{"formula": "low-density a-InGaZnO4 model with ρ = 5.24 g·cm⁻³", "case": "Zn atom (bonded to 4 O; 2.67 Å from the defect) at an O vacancy (charge +2; the missing O was bonded to 1 In, 1 Ga and 1 Zn; nearest metals In at 2.5 Å, Zn at 2.7 Å, Ga at 2.8 Å, Zn at 3.0 Å and In at 3.1 Å)", "xc": "r2SCAN", "remark": "such values missed their lab check; a learned potential made the glass", "nuclear quadrupole coupling constant C_Q of ⁶⁷Zn [MHz]": 20.7, "ηQ": 0.60}